Calculated properties

HSE06 run on In6PN2Sb3 (Cm, No. 8) finished: calculated energy gap = 0.00 eV
PBEsol+DMFT run on Mn2FeAs (F-43m), +1% biaxial strain in the (110) plane finished: calculated energy gap = 0.00 eV
HSE06 run on TiNbCo6 (Fm-3m) finished: calculated energy gap = 0.00 eV
DD-RSH-CAM run on C3H12TlN (R3m, No. 160), at 3 GPa finished: calculated energy gap = 7.24 eV
vdW-DF-cx run on Ta7Ni (Pm-3, No. 200) finished: calculated energy gap = 0.00 eV
SCAN run on fluorite-type PtAl2 (Fm-3m) finished: calculated energy gap = 0.00 eV; vs measured: band gap = 0 eV (a metal, no gap)
HSE06 run on TaW2BC (Pmc21, No. 26) finished: calculated energy gap = 0.00 eV
rev-vdW-DF2 run on Bi2RuTiO6 (R-3m), at 3 GPa finished: calculated energy gap = 0.00 eV
CAM-B3LYP run on disodium oxide (P63mc, No. 186) (remark: doubtful: the k-mesh, or the interpolation on it, may be too coarse) finished: calculated energy gap = 6.79 eV
M11 run on Ba2Ge2AsP3 (C2, No. 5), +1.6% uniaxial strain along [001], other dimensions held finished: calculated energy gap = 4.63 eV
PBEsol+DMFT run on NiPt (P2/m), +1% uniaxial strain along [001] finished: calculated energy gap = 0.00 eV; vs measured: unstrained Pt0.5Ni0.5 (alloy, disordered fcc, Fm-3m): band gap = 0 eV (a metal, no gap)
GW (G0W0@HSE06) run on Ga4BPAs4 (Imm2, No. 44) finished: calculated energy gap = 1.12 eV
HSE06 run on Ga4SbAs3 (P63mc, No. 186) finished: calculated energy gap = 0.90 eV; vs measured: GaAs0.75Sb0.25 (alloy, F-43m): band gap = 1.08 eV (film, 300 K, photoemission)
HSE06+D3(BJ) run on ZrTeSe4 (C2/m) finished: calculated energy gap = 0.81 eV
r²SCAN run on SrLa2Cu3Ag3 (P-62m, No. 189), -0.8% uniaxial strain along [11-20] finished: calculated energy gap = 0.00 eV
HSE06 run on WGe2 (I4/mmm), -2.4% biaxial strain in the (110) plane finished: calculated energy gap = 0.00 eV
HSE06 run on CoFe7 (Fm-3m, No. 225) finished: calculated energy gap = 0.00 eV
vdW-DF2 run on V3Te4 (C2/m, No. 12), +4.5% shear strain between [100] and [010] finished: calculated energy gap = 0.00 eV
LDA run on MgGa2HfO6 (R3) finished: calculated energy gap = 3.60 eV
HSE06 run on CdSnSi2O6 (R-3) finished: calculated energy gap = 2.32 eV
HSE06 run on BaPbGe2O6 (Fm-3m, No. 225) finished: calculated energy gap = 0.88 eV
rMS-RPBEl run on In3GaPAs3 (P3m1, No. 156), +0.75% biaxial strain in the (0001) plane finished: calculated energy gap = 0.00 eV
r²SCAN run on Ti6PtAl2 (P-62m, No. 189), on the lattice of Hf6PtAl2 finished: calculated energy gap = 0.00 eV
LDA run on NbPtS4 (P2/m, No. 10) finished: calculated energy gap = 0.00 eV